Calculated properties

ScVO4 in C2/m was studied in r²SCAN, where its total magnetic moment per atom equals 0.00 μB per atom.
Within HSE, La2MgS4 in Fd-3m is found to have a computed energy gap of 2.53 eV.